First-principles data

Formula & Symmetry & System & Theory & Remark & Result \\
\hline
amorphous In-Ga-Zn oxide (In:Ga:Zn = 1:4:1) & - & O atom (neighbours Ga at 1.87 Å (which has 4 O), Zn at 1.92 Å (4 O), In at 2.21 Å (6 O)), defect-free, quenched sample 1, 1 eV broadening, energy scale calibrated to ZnO's measured peak & LAK with a full core hole on r2SCAN geometries & such values missed their lab check; a learned potential made the glass & O K-edge XANES onset energy at σ = 0.25 Mb 531.83 eV; center of mass of the O K-edge XAS spectrum between 528 and 548 eV 538.35 eV; 1st peak energy in O K-XANES (of 3 peaks) 533.8 eV; O K-edge absorption peak energy (2nd of 3 peaks) 536.8 eV; O K-edge absorption peak energy (3rd of 3 peaks) 543.2 eV \\
Pca2₁ Hf0.5Zr0.5O2 with 6.25% Lu on cation sites, compensated by vacancies on 1.56% of O sites & - & εxx = εyy = 0% referred to the polar phase's (111) plane, this phase's own lowest-energy orientation, one SQS realization, Hf15Zr15Lu2O63 & r²SCAN & not checked against measurements & shortest axis of the pseudocubic unit cell 5.063 Å; median of the three pseudocubic lattice parameters 5.108 Å; longest pseudocubic lattice parameter 5.266 Å \\
gaseous FeCp & - & name: (cyclopentadienyl)iron & G0W0@ωB97X-D3(BJ)//ωB97X-D3(BJ) & not checked against measurements; a ground state's spin is unsure & binding energy of the occupied level numbered 7 from the HOMO, degenerate sets counted once 13.0 eV; binding energy of the occupied level numbered 8 from the HOMO, degenerate sets counted once 13.2 eV; binding energy of the occupied level numbered 9 from the HOMO, degenerate sets counted once 13.3 eV; binding energy of the occupied level numbered 10 from the HOMO, degenerate sets counted once 13.4 eV; binding energy of the occupied level numbered 11 from the HOMO, degenerate sets counted once 13.7 eV; binding energy of the occupied level numbered 12 from the HOMO, degenerate sets counted once 14.0 eV \\
Ge(111), with one Cl on each top Ge atom, after adsorbing 4.8 Cl per nm² & - & 1.25 nm² cell & r2SCAN+rVV10 & a rebuilt layer, which a real surface needn't reach & mean Bader charge per added chlorine atom bonded to 1 Ge -0.50 e; mean Cl-Ge bond distance for added Cl coordinated to 1 Ge 2.146 Å \\
bare diamond(100), with symmetric dimers (2×1) & - & C atom (bonded to 3 H and C; C-C 1.49 Å) of intact adsorbed acetylacetone (enol), coverage 0.99 per nm² & r2SCAN ΔSCF on r2SCAN+rVV10 geometries & not checked against measurements; at best metastable, as a reacted form is lower & C 1s BE shift from Hacac vapor (reference atom: C bonded to 3 H and C, heavy-neighbor distance 1.49 Å) -0.83 eV; initial-state part of the C 1s shift (relative to C bonded to 3 H and C in gaseous Hacac, 1.49 Å from its heavy neighbour) 0.55 eV; final-state (screening) part of the C 1s shift (relative to C bonded to 3 H and C in gaseous Hacac, 1.49 Å from its heavy neighbour) -1.38 eV \\
near-interface H interstitial in HfO2/Si(001) & - & 0.6 Å into the amorphous HfO2 from interface 2, the lower (001) face of Si against HfO2, bonded to 1 O at charge +1, bonded to 1 Si at charge -1, Fermi level at the VBM of Si, against H2 molecules & r²SCAN & one site in one model; not checked against measurements & defect formation energy in charge state +1 -0.19 eV; defect formation energy in charge state 0 1.04 eV; defect formation energy in charge state -1 0.83 eV \\
bare monoclinic HfO2(-111) & - & reaction H2O → OH* + H* (dissociative adsorption), 1.31 nm² surface cell & r2SCAN+rVV10 & - & length of the new hydrogen–oxygen bond in the reaction product 0.98 Å; length of the new oxygen–hafnium bond in the reaction product 2.00 Å \\
GaN & - & N self-interstitial neighboring a Fe dopant on a Ga site, lowest-energy structure taken separately for each charge & DD-r2SCAN & not checked against measurements & lowest eigenvalue of the elastic dipole tensor in charge state 0 (positive for lattice expansion) 7.8 eV; intermediate eigenvalue of the elastic dipole tensor in charge state 0 (positive for lattice expansion) 12.0 eV; largest eigenvalue of the defect force-dipole tensor at charge 0 (positive when the defect expands the lattice) 22.1 eV \\
hydroxylated α-Al2O3(0001) with a bridging OH density of 15.3 nm⁻² & - & band of the symmetric C-H stretch of CH2 bonded to two C (one mode per cell) at the reacting site after the step Ru(chd)(CO)3 → Ru(chd)(CO)2* + CO (chd = 1,3-cyclohexadiene), 1.4 nm² supercell & rev-vdW-DF2 & the product may have lower forms & mean bond distance of the stretching bonds 1.107 Å \\
Sr/Si co-substituted wurtzite GaN with cation-site fractions of 25% Sr and 25% Si & - & fully relaxed, single Ga24Sr12Si12N48 SQS, single domain & HSE & not checked against measurements & piezoelectric coefficient e31 -0.58 C/m²; piezoelectric coefficient e15 0.00 C/m²; effective thin-film piezoelectric coefficient e31,f -0.56 C/m² \\
amorphous In-Ga-O with In:Ga = 1:1 & - & O atom (bonded to 2 In and 1 Ga at 1.88 to 2.13 Å), defect-free, melt-quenched sample 7 & r2SCAN with semicore states & such values missed their lab check; a learned potential made the glass & C_Q (e²qQ/h) of ¹⁷O 6.47 MHz \\
amorphous In-Ga-Zn-O (In:Ga:Zn = 3:1:1) & - & O atom (bonded to 2 In and 1 Ga; 3.01 Å from the defect) at an O vacancy holding one H (charge +1; as H on metal; the missing O was bonded to 2 In and 2 Zn; nearest metals Zn at 1.9 Å, Zn at 1.9 Å, In at 2.1 Å, In at 2.5 Å and Zn at 3.7 Å) & r²SCAN & such values missed their lab check; a learned potential made the glass & C_Q (e²qQ/h) of ¹⁷O 4.98 MHz; quadrupolar asymmetry parameter ηQ 0.48 \\
clean β-Si3N4(0001) surface & - & C atom (bonded to 3 H and Si, and to Si of the surface) of intact adsorbed SiMe4, θ = 0.67 nm⁻² & r2SCAN ΔSCF on r2SCAN+rVV10 geometries & its lab check passed, but had no case like this; the surface is metastable, as it has a lower form; at best metastable, as a reacted form is lower & C 1s core ionization energy (relative to the vacuum level of the surface with no adsorbate, calibrated using one experimental peak) 290.36 eV \\
hexagonal HfB2 & P6/mmm & C interstitial, lowest-energy site, C coordinated by 2 B, relative to C in diamond & r2SCAN+rVV10 on rescaled r2SCAN geometries & not checked against measurements & E_sol (no ZPE) 5.35 eV \\
SiCl3OCH(CH2N(CH3)2)(CH3)* → dmap* + SiCl3* over NiSi(010), Ni/Si termination, axes b < a < c & - & dmap: 1-dimethylamino-2-propoxide & harmonic transition-state theory on RPBE//rev-vdW-DF2 & the surface itself rearranges; it probably has a faster way to split; may include a sideways shift of the top layer, which this method favours; only an estimate, as no saddle converged & log10 of the forward rate constant in s⁻¹ at 200 °C -2.7; log10 of the forward rate constant in s⁻¹ at 300 °C -0.1; log10 of the forward rate constant in s⁻¹ at 400 °C 1.7; 300 °C reverse rate constant per site at unit coverages, log10(k/s⁻¹) -1.5 \\
OH-terminated α-cristobalite SiO2(101) with 4.9 single Si-OH groups per nm² & - & loss peak (mostly the O-H stretch of weakly hydrogen-bonded OH bonded to Si; the higher in wavenumber of 2 such) in the infrared difference spectrum (after less before, reacting groups only, field normal to the surface, 20 cm-1 line width) of the step O-H* + Ru(EtCp)(dmpd) → O-Ru(EtCp)* + Hdmpd (dmpd = 2,4-dimethylpentadienyl), 1.6 nm² supercell & r2SCAN+rVV10 & such values missed their lab check in r2SCAN+rVV10; the product may have lower forms & harmonic frequency 3772 1/cm \\
AlSb & - & K dopant on an Al site & r2SCAN+rVV10 with HSE06 band edges & - & highest stable charge state 0.00 e; lowest thermodynamically stable charge state -2 e \\
polar orthorhombic (Pca21) Hf0.5Zr0.5O2 with Ge on 3.12% of the cation sites and Ti on 3.12% of the cation sites & - & stress-free, one quasi-random Hf15Zr15GeTiO64 cell & r2SCAN+rVV10 & - & mean bond length at Ge sites 1.918 Å \\
monoclinic ZrO2 & - & Si dopant on a Zr site neighboring a C dopant on an O site, q = +3, 3-coordinate O site, point group C1 & HSE06 at r2SCAN's lattice & - & average distance between the defect C atom and 2 neighboring O atoms 1.348 Å; average distance between the defect Si atom and 2 neighboring O atoms 1.725 Å \\
H-covered Si0.5Ge0.5(100) surface (2×1, 1 H on each dimer atom) & - & etch step (*Ge)2(*SiH)Ge(OH) + H2O(g) + H2O(g) → (*Ge)(*SiH)Ge(OH)2 + *GeH + H2O(g) (H2O breaking the Ge-Ge back bond, with a second H2O as the proton's relay), 1.22 nm² supercell & RPBE//r2SCAN+rVV10 & r2SCAN+rVV10 missed its lab check on barriers; one random arrangement of the alloy & Ea (from the adsorbed state) 1.88 eV; energy of the transition state with respect to the infinitely separated reactants 1.78 eV; reverse barrier from the adsorbed products 0.99 eV \\
a Ge vacancy near the interface of SiO2 on Si0.5Ge0.5(001) strained to Si & - & 3.3 Å into the Si0.5Ge0.5 from interface 2, at a site bonded to 2 Ge + 2 Si & r²SCAN & one site in one model; one charge is only metastable; a nearby site is lower; a lower state of another sort isn't counted; not converged with the cell's size; the same calculation in HSE06 missed its lab check & Et − Ev (0/-1), Si0.5Ge0.5 -0.13 eV \\
Si0.5Ge0.5(001) channel strained to Si with HfO2/SiO2 as gate dielectric & - & Si dangling bond (backed by one Ge, one O and one Si) with P in place of the Si (charge 0; 0.5 Å into the Si0.5Ge0.5 from the Si0.5Ge0.5/SiO2 interface at the channel's upper face; nearest its centre are P at 0.0 Å, O at 1.7 Å and Si at 2.3 Å) in a stack & PBEsol on HSE06 geometries & atoms' shifts narrowly missed their lab check; one small model of the interface; the alloy is an ordered stand-in & defect-induced initial-state Si 2p core-level shift for one atom 3.6 Å from the defect center -0.05 eV; defect-induced ΔEB(Si 2p) (initial state, averaged over 2 atoms 3.7 Å from the defect center) 0.01 eV; defect-induced initial-state Si 2p core-level shift for one atom 3.8 Å from the defect center -0.03 eV; defect-induced ΔEB(O 1s) (initial state, averaged over 2 atoms 3.8 Å from the defect center) -0.01 eV; defect-induced initial-state Ge 2p core-level shift for one atom 3.8 Å from the defect center 0.01 eV; initial-state contribution to the defect-induced Si 2p binding-energy shift ΔEB of an individual atom 3.9 Å from the defect center (algebraically lower of 2 distinct shifts at that distance) -0.04 eV \\
aqueous cleavage of the Si-H bond of Si-H on the dimer of a nine-atom cage cut from Si(100) and capped with H (a cluster model of silicon) by HF2⁻ with NH4⁺ & - & associative route in 1 M pre-associated etchant with 3 extra explicit solvent waters & B3LYP-D4/C-PCM & this method missed its lab check & ΔG at 25 °C from the lower to the upper of the two points defining the ωB97M-V barrier 135.0 kJ mol⁻¹ \\
cubic Mo3Si & Pm-3n & Ti diffusion by exchange with a vacancy, Mo sublattice, paired with V_Mo, rich limits at the elemental references or the onset of spontaneous vacancy formation, other compounds not considered & RPBE on r2SCAN geometries & the same calculation in r2SCAN missed its lab check; diffusion in real samples may be far faster & Q with thermal equilibrium vacancies (Mo-rich limit) 5.01 eV; Q with thermal equilibrium vacancies (Si-rich limit) 4.60 eV \\